Within r2SCAN+rVV10, Br6CsPrSr (P-31c) is found to have a volume of 42.7 Å³/atom.
Within DFT-r2SCAN, Mg4Ag5 (Immm) is found to have a volume of 18.1 Å³/atom.
Ba4PdSn (C2/c) was studied in DFT-r2SCAN, where its volume equals 44.3 Å³/atom.
Rb2LiCmCl6 (Fm-3m) was studied in r2SCAN+rVV10, where its volume equals 27.8 Å³/atom.
Ir2NbV (P4/mmm) was studied in DFT-r2SCAN, where its volume equals 14.8 Å³/atom.
AgNb5 (Cmmm) was studied in DFT-r2SCAN, where its volume equals 17.8 Å³/atom.
ordered Cs0.5Li0.5CdBr3 (C2/c) was studied in r2SCAN+rVV10, where its volume equals 33.1 Å³/atom.
InTi4S8 (F-43m) was studied in DFT-r2SCAN, where its volume equals 20.3 Å³/atom.
Within r2SCAN+U, Mn2O7RaSm2 (I4/mmm) is found to have a volume of 13.1 Å³/atom.
Within r2SCAN+rVV10, BaLaAgTeSe2 (Cmcm) is found to have a volume of 31.4 Å³/atom.
HoLaNa2Te4 (P2/m) was studied in r2SCAN+rVV10, where its volume equals 32.4 Å³/atom.
Within DFT-r2SCAN, CoIr (Pmmn) is found to have a volume of 12.7 Å³/atom.
Within r2SCAN+rVV10, C7H3AgN2O2S (P21/c) is found to have a volume of 11.1 Å³/atom.
Al2S5SeZn3 (R3) was studied in DFT-r2SCAN, where its volume equals 21.2 Å³/atom.
B2Fe5GaTi2 (P4/mbm) was studied in DFT-r2SCAN, where its volume equals 10.8 Å³/atom.
Within DFT-r2SCAN, HfBe2 (P6/mmm) is found to have a volume of 13.1 Å³/atom.